Simulation summary

When V_O + 2 H near the a-Al2O3/a-SiO2 interface (depth in a-SiO2 = 0.5 Å, relative to interface 1) is calculated with hybrid DFT (HSE06) (remark: one site in one model; includes a wider rearrangement of the stack; not checked against measurements), the binding energy of 2 H atoms relative to separate interstitials 4.3 Å into amorphous SiO2 (positive if bound), Fermi level in the middle of the amorphous Al2O3 band gap is 0.71 eV.